Calculated properties

monoclinic ZrO2 (space group P2_1/c), Ca_Zr-H_i complex, charge 0, spin 1/2, about C1 symmetry, nucleus: Zr with 7 O at 2.05 to 2.32 Å, 2.14 Å from the atom with the most spin
functional: HSE06
remark: this charge is never the stable one; the isotropic part is numerically unsure by about 3 MHz; the isotropic part lacks core polarization
isotropic ⁹¹Zr HFCC: 10.1 MHz